Compound & Method & Energy from the start [eV] \\
\hline
Si: the Si(001) surface with 2 B, 1 Si and 3 H added, structure 41ec40 & PBEsol & 0.73 \\